DFT results

ordered Mg0.125Zn0.875Se (F-43m), In_Mg, ordered alloy / DD-RSH-CAM / shortest In–Se separation, defect charge +1 2.55 Å / In off-site displacement, q = +1 0.02 Å